DFT results

Compound & Symmetry & Theory & Result \\
\hline
Ga2Au6Ag & Amm2, #38 & DFT (r2SCAN) & per-atom electron population of the occupied Ag(4d) states 9.8; Ag 4d-band center vs. EF (occupied states) -4.59 eV; per-atom electron population of the occupied Au(5d) states 9.7; Au 5d-band center vs. EF (occupied states) -4.59 eV; per-atom electron population of the occupied Ga(4s) states 1.4; Ga 4s-band center vs. EF (occupied states) -6.35 eV \\
Al4Ni15Sc & P4/mmm, #123 & DFT (r2SCAN) & per-atom electron population of the occupied Sc(3d) states 2.1; Sc 3d-band center vs. EF (occupied states) -2.60 eV; per-atom electron population of the occupied Ni(3d) states 8.9; Ni 3d-band center vs. EF (occupied states) -2.04 eV; per-atom electron population of the occupied Al(3p) states 2.4; Al 3p-band center vs. EF (occupied states) -4.34 eV \\
Pt6CoFe3 & P21/m, #11 & DFT (r2SCAN) & per-atom electron population of the occupied Fe(3d) states 6.5; Fe 3d-band center vs. EF (occupied states) -3.65 eV; per-atom electron population of the occupied Co(3d) states 7.6; Co 3d-band center vs. EF (occupied states) -2.81 eV; per-atom electron population of the occupied Pt(5d) states 9.0; Pt 5d-band center vs. EF (occupied states) -3.71 eV \\
Th4Si3S & I4/mmm, #139 & DFT (r2SCAN) & per-atom electron population of the occupied Th(6d) states 2.7; Th 6d-band center vs. EF (occupied states) -2.58 eV; per-atom electron population of the occupied Th(5f) states 0.4; Th 5f-band center vs. EF (occupied states) -1.59 eV; per-atom electron population of the occupied Si(3p) states 2.9; Si 3p-band center vs. EF (occupied states) -1.87 eV \\
Sc(NO3)2(OH)·3H2O & P-1 & r2SCAN+rVV10 & per-atom electron population of the occupied Sc(3d) states 1.1; DOS-weighted average of E − E_VBM over occupied Sc 3d states -2.75 eV; per-atom electron population of the occupied N(2p) states 1.8; DOS-weighted average of E − E_VBM over occupied N 2p states -7.44 eV; per-atom electron population of the occupied H(1s) states 0.3; DOS-weighted average of E − E_VBM over occupied H 1s states -6.62 eV \\
Al8Pd2La & C2/m, #12 & DFT (r2SCAN) & per-atom electron population of the occupied La(5d) states 2.5; La 5d-band center vs. EF (occupied states) -2.60 eV; per-atom electron population of the occupied La(4f) states 0.2; La 4f-band center vs. EF (occupied states) -1.49 eV; per-atom electron population of the occupied Pd(4d) states 9.3; Pd 4d-band center vs. EF (occupied states) -4.50 eV \\
AuAgSrBa & F-43m, #216 & DFT (r2SCAN) & per-atom electron population of the occupied Ba(5p) states 6.0; Ba 5p-band center vs. EF (occupied states) -14.06 eV; per-atom electron population of the occupied Ag(4d) states 9.9; Ag 4d-band center vs. EF (occupied states) -5.00 eV; per-atom electron population of the occupied Au(5d) states 9.9; Au 5d-band center vs. EF (occupied states) -4.44 eV \\
Rh2BaSb & R-3m, #166 & r2SCAN+rVV10 & per-atom electron population of the occupied Ba(5p) states 6.0; Ba 5p-band center vs. EF (occupied states) -13.53 eV; per-atom electron population of the occupied Rh(4d) states 8.7; Rh 4d-band center vs. EF (occupied states) -2.13 eV; per-atom electron population of the occupied Sb(5s) states 1.6; Sb 5s-band center vs. EF (occupied states) -10.29 eV \\
Ce3Pd4Si4 & Immm & DFT (r2SCAN) & per-atom electron population of the occupied Si(3p) states 2.9; Si 3p-band center vs. EF (occupied states) -2.87 eV \\
Ga3Ag3SiSe8 & P-4, #81 & r2SCAN+rVV10 & per-atom electron population of the occupied Se(4p) states 4.6; DOS-weighted average of E − E_VBM over occupied Se 4p states -2.77 eV \\
CuNi2La4 & Cc, #9 & DFT (r2SCAN) & per-atom electron population of the occupied Cu(3d) states 9.7; Cu 3d-band center vs. EF (occupied states) -3.14 eV \\
CsP4N7 & Pnma, #62 & DFT (r2SCAN) & per-atom electron population of the occupied Cs(5p) states 6.0; DOS-weighted average of E − E_VBM over occupied Cs 5p states -6.52 eV; per-atom electron population of the occupied P(3p) states 1.5; DOS-weighted average of E − E_VBM over occupied P 3p states -7.35 eV; per-atom electron population of the occupied N(2p) states 4.3; DOS-weighted average of E − E_VBM over occupied N 2p states -3.91 eV \\
Bi2ScBa2 & Ibam, #72 & r2SCAN+rVV10 & per-atom electron population of the occupied Ba(5p) states 6.0; Ba 5p-band center vs. EF (occupied states) -14.72 eV; per-atom electron population of the occupied Sc(3d) states 1.9; Sc 3d-band center vs. EF (occupied states) -1.65 eV; per-atom electron population of the occupied Bi(6s) states 1.8; Bi 6s-band center vs. EF (occupied states) -10.91 eV \\
Zn2Pd3La2 & C2/m, #12 & DFT (r2SCAN) & per-atom electron population of the occupied Zn(3d) states 9.9; Zn 3d-band center vs. EF (occupied states) -7.38 eV \\
In5Te & Cmmm, #65 & DFT (r2SCAN) & per-atom electron population of the occupied In(5s) states 1.4; In 5s-band center vs. EF (occupied states) -4.53 eV; per-atom electron population of the occupied In(5p) states 1.6; In 5p-band center vs. EF (occupied states) -3.61 eV; per-atom electron population of the occupied Te(5s) states 1.8; Te 5s-band center vs. EF (occupied states) -11.30 eV \\
Pt4Sc3Si4 & Immm, #71 & DFT (r2SCAN) & per-atom electron population of the occupied Sc(3d) states 1.9; Sc 3d-band center vs. EF (occupied states) -2.54 eV; per-atom electron population of the occupied Pt(5d) states 9.0; Pt 5d-band center vs. EF (occupied states) -4.50 eV; per-atom electron population of the occupied Si(3p) states 3.1; Si 3p-band center vs. EF (occupied states) -4.14 eV \\